With HSE03, we obtain for the (110) facet of Al2Au2U (space group No. 67) (4.3 Å film) (remark: not the ground state) a total magnetic moment per atom of 0.69 μB per atom. Calculations on Br3KTl2 (space group No. 71) with LDA yield a hole effective mass mh* harmonically averaged over directions of 0.689 m₀. With HSE06, we obtain for the (10-11) facet of hexagonal Si2Y (10.4 Å film) (remark: doubtful: it includes the strain energy of another functional's geometry) a surface energy per unit area of 0.57 J m-2. With HISS, we obtain for the (101) facet of As3Ba2La4N2 (space group No. 139) (14.3 Å film) (remark: doubtful: it includes the strain energy of another functional's geometry) a surface energy per unit area of 0.69 J m-2. With rMS-RPBEl, we obtain for a neutral V_N center (site 3 of 3) in AlAsGa5N5 (space group No. 143) (36-atom cell) (remark: doubtful: the cell isn't fully relaxed) a cell spin magnetic moment of 0.926 μ_B and a largest local magnetic moment (spin contribution) of 0.218 μ_B. With PBEsol, we obtain for a neutral La_Cu center (4-fold site) in CaCu4La2Si4 (space group No. 71) (33-atom cell, from the pure elements) a ΔEf of 2.56 eV. Calculations on an isolated sheet of PS2Ti2 (space group No. 166) (1 layer) with vdW-DF3-opt2 yield an average DOS within approximately ±0.2 eV of the Fermi level of 0.461 states/eV per atom. With LDA, we obtain for the (110) facet of Ca2CuNiSn4 (space group No. 38) (7.8 Å film) an average DOS within approximately ±0.2 eV of the Fermi level of 0.646 states/eV per atom. With vdW-DF-cx, we obtain for Ga4Ir2Sc (space group No. 166) an average DOS within approximately ±0.2 eV of the Fermi level of 0.466 states/eV per atom. Calculations on a neutral Te vacancy (site 6 of 6) in MgCd2Zn3Te6 (space group Pmm2) (24-atom cell, from the pure elements) with HSE06 (remark: doubtful: it includes the strain energy of another functional's geometry) yield a ΔEf of 2.90 eV. Calculations on a sheet of WSnS4 with PBEsol yield a WF of 5.82 eV. Calculations on IrTaZn2 (space group No. 216) with r2SCAN yield a lattice constant a of 6.182 Å.